[r2SCAN] CaFeSbO5 (C2/c), Mössbauer hyperfine parameters of 121Sb: isomer shift against InSb (Sb) = 8.29 mm/s, quadrupole coupling (Sb) = 1.73 mm/s, field gradient Vzz (Sb) = -3.96 ×10²¹ V/m², field gradient's asymmetry (Sb) = 0.48
[r2SCAN] VSnSb (Fddd), 121Sb Mössbauer spectrum: isomer shift against InSb (Sb) = -0.48 mm/s, quadrupole coupling (Sb) = 6.65 mm/s, field gradient Vzz (Sb) = -15.2 ×10²¹ V/m², field gradient's asymmetry (Sb) = 0.63
[r2SCAN+rVV10] rubidium sodium silver antimonide RbNaAgSb (P21/m), Mössbauer hyperfine parameters of 121Sb: isomer shift against InSb (Sb) = 1.08 mm/s, quadrupole coupling (Sb) = -3.47 mm/s, field gradient Vzz (Sb) = 7.92 ×10²¹ V/m², field gradient's asymmetry (Sb) = 0.96
[r2SCAN+rVV10] NaLi2SbCl8 (P-1), 121Sb Mössbauer spectrum: isomer shift against InSb (Sb) = 4.35 mm/s, quadrupole coupling (Sb) = 1.91 mm/s, field gradient Vzz (Sb) = -4.36 ×10²¹ V/m², field gradient's asymmetry (Sb) = 0.96